crystal & symmetry & method & remark & energy relative to the Pmn21 ordering [meV/atom] \\
\hline
Sn2SSe & P21/c & DFT (r2SCAN) & doubtful: it includes the strain energy of another functional's geometry & -0.867 \\